Co8Pd (space group I4/mmm), (301) slab, outermost layer Co8Pd, subsurface Co8Pd by r²SCAN => surface energy 2.2 J/m2
AuSBr (space group P21/c) by r2SCAN+rVV10 => dNN(Au–S) 2.36 angstrom, dNN(Au–Br) 2.48 angstrom